| formula | space group | case | theory | remark | result |
|---|---|---|---|---|---|
| Ba$_2$Zn$_4$In$_3$Sn | P$\bar{4}$m2 | Au-on-Zn substitution (site 2 of 3), substitution level 1/16 | r2SCAN+SOC | - | substitution energy -0.58 eV |
| Hf$_2$Ge | I4/mcm | As-on-Ge substitution, substitution level 1/8 | MS0 | doubtful: it includes the strain energy of another functional's geometry | substitution energy -0.52 eV |
| BaZn$_2$B$_2$O$_6$ | P$\bar{1}$ | Al-on-Zn substitution, substitution level 1/6 | r2SCAN | - | cell spin magnetic moment 1 μ_B; largest local magnetic moment (spin contribution) 0.101 μ_B |
| Zr$_4$NiC$_3$ | P6$_3$/mmc | Cl-on-C substitution (site 1 of 2), substitution level 1/18 | TM | - | mean density of states in a window of roughly ±0.4 eV centred on E$_F$ 0.367 states/eV per atom |
| PtAu$_3$ | I4/mmm | (100)-oriented surface, 8.2 Å thick film | r2SCAN | - | average nearest-neighbor distance 2.800 Å; slab thickness d between the centres of the outermost atoms 6.386 Å; min. internuclear distance 2.753 Å |
| SrTiSn$_3$ | P6$_3$/mmc | (11$\bar{2}$0)-oriented surface, 6.9 Å thick film | r2SCAN | - | work function Φ 4.20 eV |
| BaInP | P4/nmm | - | GAM | doubtful: it includes the strain energy of another functional's geometry | formation energy from the elements -0.39 eV/atom |
| ordered InTe$_{0.5}$Se$_{0.5}$ | P6$_3$mc | sheet, 1-layer-thick film | HSE06+D3 | - | electron band mass 0.18 m_e |
| InAlBP$_3$ | Pmn2$_1$ | (100)-oriented surface, 11.1 Å thick film | r2SCAN+SOC | - | VBM depth below vacuum 5.45 eV |
| Mg$_2$AuIn | P4/mmm | - | SOGGA | - | mean density of states in a window of roughly ±0.4 eV centred on E$_F$ 0.351 states/eV per atom |
| ordered In$_{0.8}$Al$_{0.2}$P$_{0.8}$Sb$_{0.2}$ | Cm | neutral In vacancy defect (site 1 of 4), 30-site supercell | PBEsol | doubtful: the moment doesn't fit the electron count, so bands are partly filled on this k-mesh | cell spin magnetic moment 0.767 μ_B; largest local magnetic moment (spin contribution) 0.112 μ_B |
| AgSnBi | R-3m | - | SG4 | doubtful: it includes the strain energy of another functional's geometry | formation energy from the elements 0.06 eV/atom |